DFT results

With r2SCAN meta-GGA, we obtain for the (01-12) surface of Mg2ScCr3S8 (R-3m) (ending in half a plane of Mg over 2 S, from the bulk band edges) an EA of 3.98 eV.

Experimentally, CuSbSe2 (Pnma) has an electron affinity of 3.84 eV (hydrazine solution-processed film, from valence band edge plus gap). Calculations on the (001) surface of příbramite (CuSbSe2) (Pnma) (ending in Sb over Se, from the bulk band edges) with r²SCAN+rVV10 yield an EA of 3.86 eV.

With HSE06 hybrid DFT, we obtain for a RuTaAs(111) slab (F-43m) (Ta termination above Ru, from the bulk band edges) an EA of 2.95 eV.

With HSE06 hybrid DFT, we obtain for a double perovskite OsInCa2O6(001) slab (2 O termination above InOs, from the bulk band edges) an EA of 3.46 eV.

With HSE06 hybrid DFT, we obtain for the (010) surface of NaLiCO3 (P1) (ending in Na over O, from the bulk band edges) an EA of -0.78 eV.

With HSE06 hybrid DFT, we obtain for the (10-10) surface of stronadelphite (strontium fluorapatite) (SrO2 termination above Sr2O, from the bulk band edges) an EA of -0.22 eV.

Calculations on the (001) surface of bonaccordite (Ni2FeO5B) (half a layer of Ni3O4 termination above NiFe2O6B2, from the bulk band edges) with r²SCAN+U yield an EA of 4.06 eV.

As measured, CuSbS2 (Pnma) has an electron affinity of 3.43 eV (XPS). With HSE06 hybrid DFT, we obtain for a chalcostibite copper antimony disulfide(001) slab (Pnma) (Sb termination above S, from the bulk band edges) an EA of 3.30 eV.